Computed values

With DFT-r2SCAN, we obtain for the (10-11) surface of Ba<sub>3</sub>O<sub>2</sub>S (space group P-3m1, no. 164) (top layer half a plane of Ba, then O, Ba and S, from the bulk band edges) an IP of 3.48 eV.
Calculations on the (110) surface of BaAgAsS3 (space group C2/m) (ending in BaAgS over S, from the bulk band edges) with DFT-HSE06 yield an IP of 5.40 eV.
Calculations on the (101) surface of La<sub>3</sub>Ta<sub>2</sub>N<sub>5</sub>Se<sub>2</sub> (space group I4/mmm, no. 139) (top layer half a plane of La, then N, from the bulk band edges) with DFT-r2SCAN yield an IP of 3.59 eV.
With DFT-HSE06, we obtain for the (001) surface of ordered Mg<sub>0.5</sub>Hg<sub>0.25</sub>Zn<sub>0.25</sub>S (space group I-42m, no. 121) (top layer half a plane of HgZn, then 2 S, from the bulk band edges) an IP of 6.94 eV.